With r²SCAN, we obtain for Y3CoZn (P-1) a mean Bader atomic volume of yttrium of 20.1 Å3, a mean Bader atomic volume of cobalt of 28.2 Å3 and a mean Bader atomic volume of zinc of 32.2 Å3.
With r²SCAN, we obtain for BaMg2Ag3 (Cmcm) (remark: metallic, and in good metals electrons carry most of the heat) a ratio of bulk modulus to shear modulus of 2.62, a P-wave velocity VP of 3.25 km s⁻¹, a shear sound velocity of 1.64 km s⁻¹, a mean sound speed of 1.83 km s⁻¹, a ΘD of 187 K and a minimum lattice thermal conductivity of 0.42 W/m-K.
Calculations on Li2BiPaO6 (R-3) with HSE06 yield a theoretical direct band gap of 3.67 eV, a theoretical Eg (with SOC) of 3.19 eV and a theoretical smallest direct gap including spin–orbit coupling (SOC) of 3.63 eV.
With r²SCAN+rVV10, we obtain for C16H26B2N2O8 (P1) a theoretical E_gap of 4.37 eV.
With r²SCAN+rVV10 shifted to the HSE06 gap, we obtain for In2TaBr6 (P-1) a refractive index n (λ → ∞) of 2.30, an ε∞ of 5.27, a refractive index at a wavelength of 589 nm of 2.37, an optical anisotropy Δn in the long-wavelength limit of 0.114, a birefringence (λ = 589 nm) of 0.239 and an E_onset (direct absorption, α = 1/μm) of 1.36 eV.
Calculations on alluaudite-type NaFe3(PO4)3 with r²SCAN+U yield a TCW of 312 K.
Calculations on Ca5Sn2 (Cccm) with r²SCAN yield a density of states at the Fermi energy including spin-orbit interaction of 0.18 per eV per atom.
With HSE06, we obtain for SnMoO4 (I4_1md) an electron band mass of 0.70 mₑ.
Calculations on Ca2Ag2Sn (P4/mbm) with r²SCAN yield an atomic volume of 24.9 Å^3/atom.
With r²SCAN+U shifted to the HSE06 gap, we obtain for Rb7EuFe6O2(PO4)8 (P-1) a refractive index n (λ → ∞) of 1.66, an ε∞ of 2.74, a refractive index at a wavelength of 589 nm of 1.69, an optical anisotropy Δn in the long-wavelength limit of 0.031, a birefringence (λ = 589 nm) of 0.037 and an Abbe number Vd of 23.
With r²SCAN+rVV10, we obtain for La4CuTe3 (Cmmm) a 5d orbital population per La atom (occupied states) of 2.2, a centroid of the occupied La 5d PDOS (EF = 0) of -2.32 eV, a 4f orbital population per La atom (occupied states) of 0.2, a centroid of the occupied La 4f PDOS (EF = 0) of -2.15 eV, a 3d orbital population per Cu atom (occupied states) of 9.7 and a centroid of the occupied Cu 3d PDOS (EF = 0) of -3.01 eV.
With r²SCAN, we obtain for Ti3Pd2Pt (P4/mmm) a fractional change in magnetic moment per fractional change in volume of 0.99 and a hydrostatic bulk modulus of 178 GPa.
With r²SCAN+U+rVV10, we obtain for PbMnInBr5 (C2/c) a formation energy per atom of -0.97 eV per atom.
Calculations on MgTa2Ru5B2 (P4/mbm) with r²SCAN yield an interband contribution to ε2 at 0.5 eV of 42, an interband contribution to ε2 at 0.75 eV of 27, an interband contribution to ε2 at 1 eV of 25, an interband contribution to ε2 at 1.25 eV of 21, an interband contribution to ε2 at 1.5 eV of 17 and an interband contribution to ε2 at 2 eV of 23.
With r²SCAN+rVV10, we obtain for CsCdAsBr6 (P312) a 4p orbital population per As atom (occupied states) of 2.4, a 4p orbital population per Br atom (occupied states) of 5.5 and a normalized first moment of the occupied Br 4p projected density of states about the VBM of -1.48 eV.
With r²SCAN, we obtain for Co4AsP3 (Pm) a main component Vzz of the EFG tensor at As of 10.3 ×10²¹ V/m², an arsenic electric field gradient (EFG) asymmetry parameter of 0.89, an As NQCC (absolute value) of 77.1 MHz and a highest As NQR frequency of 43.3 MHz.